Computed values

| Crystal | Space group | Case | Functional | Remark | Result |
|---|---|---|---|---|---|
| wurtzite AlN | P63mc | Pd on Al's site, charge +1, spin 1, about C3v symmetry, nucleus: Al with 4 N at 1.87 to 1.93 Å, 3.19 Å from the atom with the most spin, mean of 3 alike | HSE06 | - | ²⁷Al CQ 4.27 MHz; EFG asymmetry parameter η 0.76; Voronoi spin population of the atom 0.003 electrons; atomic s spin population ρs (PAW sphere) 0.001 electrons; PAW-sphere p spin population of the atom 0.002 electrons |
| theta-aluminum(III) oxide | - | oxygen divacancy, charge +1, spin 1/2, on the O site with 3 Al at a mean 1.83 Å and the O site with 3 Al at a mean 1.79 Å, about C1 symmetry, nucleus: Al with 5 O at 1.84 to 1.96 Å, 3.48 Å from the atom with the most spin | PBEsol on HSE06 geometries | this charge is never the stable one | ²⁷Al CQ 8.21 MHz; Voronoi spin population of the atom 0.134 electrons |